Calculated properties

| formula | space group | theory | net spin moment [μ_B/atom] |
|---|---|---|---|
| LaLu<sub>3</sub>Te<sub>6</sub> | C2/m | DFT-HSE06 | 0.00 |